Calculated properties

surface dissociation step H2(ad) → 2 H(ad) on ruthenium(0001) with a pre-existing chlorine coverage of 6.9 atoms per nm², surface cell area 1.02 nm² / optB88-vdW//rev-vdW-DF2 (remark: not checked against measurements) / reaction energy with each species adsorbed separately -0.38 eV
*OH → *H + *O on Ir(211), O precoverage 9.1 atoms/nm², surface cell area 1.09 nm² / rev-vdW-DF2 (remark: not checked against measurements; the layer rearranges into a higher form than its reference, and a lower one may exist; the layer rearranges into a lower form than its reference; the layer has a lower arrangement that the search missed; the search may have missed a lower arrangement of the layer) / reaction energy with each species adsorbed separately 0.68 eV